Computed values

formula; case; functional; remark; result
the reaction HCOOH* + I* → HCOO* + HI* on Mo(110) precovered with 5.3 I per nm²; 1.12 nm² cell; r2SCAN+rVV10//rev-vdW-DF2; "the same calculation in rev-vdW-DF2 missed its lab check on clean surfaces' barriers; the layer rearranges into a higher form than its reference, and a lower one may exist"; "activation energy relative to the separately adsorbed reactants 1.65 eV; ETS − E(separately adsorbed products) 0.80 eV; coverage-induced shift of the transition-state energy from its clean-surface value, both relative to the gas phase 2.03 eV"
the reaction RuHF4* + H* → RuF4* + H2* on Ru(0001); -; rev-vdW-DF2; "this method missed its lab check; the saddle has no imaginary mode on a rigid slab"; activation energy relative to the separately adsorbed reactants 1.00 eV
the reaction HF* + O* → OH* + F* on Al/Cu-terminated θ-CuAl2(101); -; rev-vdW-DF2; this method missed its lab check; activation energy relative to the separately adsorbed reactants 0.02 eV
MoI₄* + Si* → MoI₃* + SiI* step on Si-terminated Mo₃Si(110) bearing a Si precoverage of 8.9 atoms per nm²; A = 1.35 nm²; rev-vdW-DF2; this method missed its lab check on clean surfaces' barriers; activation energy relative to the separately adsorbed reactants 0.51 eV
the reaction H2* + Cl* → HCl* + H* on Ni/Si-terminated NiSi(010) (axes b < a < c); -; RPBE//rev-vdW-DF2; -; activation energy relative to the separately adsorbed reactants 0.83 eV
elementary step CH₂CHCH* + O* → CH₂CHC* + OH* on Pt(111); -; r2SCAN+rVV10//rev-vdW-DF2; the same calculation in rev-vdW-DF2 missed its lab check; activation energy relative to the separately adsorbed reactants 1.44 eV
elementary step CH₂CH* + O* → CH₂C* + OH* on Ir(100); -; optB88-vdW//rev-vdW-DF2; the same calculation in rev-vdW-DF2 missed its lab check; activation energy relative to the separately adsorbed reactants 0.74 eV
Langmuir–Hinshelwood step Rh(CH₂CHCH₂)(CO)₂* + O* → Rh(CO)₂* + CH₂CHCH₂O* on the (111) surface of Rh precovered with 7.9 O per nm²; A = 1.01 nm²; RPBE//rev-vdW-DF2; "the layer rearranges into a higher form than its reference, and a lower one may exist; the barrier may be too high, as the path starts above the reactants' lowest state; the search may have missed a lower arrangement of the layer; the barrier may be too low, as DFT didn't follow the whole path; DFT didn't follow the whole path"; activation energy relative to the separately adsorbed reactants 1.98 eV
the reaction Ni(tmeda)Cl2* + Al(CH3)3* → Ni(tmeda)Cl* + Al(CH3)3Cl* on Ni(111); tmeda: tetramethylethylenediamine; r2SCAN+rVV10//rev-vdW-DF2; "the same calculation in rev-vdW-DF2 missed its lab check; the path may rise further; only an estimate, as no saddle converged; the top lies below the separated reactants or products"; activation energy relative to the separately adsorbed reactants -0.24 eV
Al(C₂H₅)₂* + CuI* -> Al(C₂H₅)₂I* + Cu* on Al/Cu-terminated η2 CuAl (001) (lattice parameters b < c < a); -; r2SCAN+rVV10//rev-vdW-DF2; the same calculation in rev-vdW-DF2 missed its lab check; activation energy relative to the separately adsorbed reactants 0.88 eV
step in which adsorbed MoO₂Cl₂ and adsorbed SiCl₃ react to give adsorbed MoO₂Cl and adsorbed SiCl₄ on Si-terminated Mo₅Si₃(110); -; rev-vdW-DF2; this method missed its lab check; activation energy relative to the separately adsorbed reactants 1.09 eV
reaction Si3H8* + F* → SiH3SiH2SiH2* + HF* on Si-terminated MnP-type RhSi(011) (axes b < a < c) precovered with 10.1 F per nm²; A = 1.58 nm²; optB88-vdW//rev-vdW-DF2; "the same calculation in rev-vdW-DF2 missed its lab check on clean surfaces' barriers; the surface itself rearranges; the layer rearranges into a lower form than its reference; the layer has a lower arrangement that the search missed; may include a further rebuilding of the surface; only an estimate, as no saddle converged"; activation energy relative to the separately adsorbed reactants 2.78 eV